Calculated properties

Task: estimate the hybrid DFT (HSE06) result for Ag4HgGe2S7 [Cc].
Answer: net moment 0.00 μB/atom

Task: estimate the DFT (r2SCAN) result for the neutral Zn vacancy (V_{Zn}) in zincblende ZnSe [F-43m, #216].
Answer: change of the net moment by a vacancy 0.00 μB

Q: What does DFT (r2SCAN) give for BaCaAg2 [Pmma]?
A: The net moment is 0.00 μB/atom.

Task: estimate the r²SCAN+rVV10 result for rhombohedral Os3Te8 [R-3, #148].
Answer: bulk modulus 81 GPa